Calculated properties

cubic PdAl intermetallic in P213 was studied in MS-PBEl, where its DOS near E_F (about ±0.2 eV) equals 0.262 states/eV per atom. Within WC, rhombohedral Sr2PtRh3 intermetallic in R-3m is found to have a DOS near E_F (about ±0.2 eV) of 0.932 states/eV per atom.